DFT results

Crystal, Symmetry, Case, Theory, Remark, ²⁹Si isotropic hf coupling (Axx + Ayy + Azz)/3 [MHz], b(²⁹Si) (A∥ = a + 2b) [MHz]
diamond cubic Si, Fd-3m, "B on Si's site next to interstitial Fe, charge +1, spin 2, about Cs symmetry, nucleus: Si with 4 Si at 2.36 to 2.42 Å and 1 Fe at 2.74 Å, 2.74 Å from the atom with the most spin", PBEsol on HSE06 geometries, the isotropic part lacks core polarization, -4.83, -0.65